Calculated properties

## In2GeS (space group I-42d, #122)
r2SCANh results
E_form: -0.36 eV/atom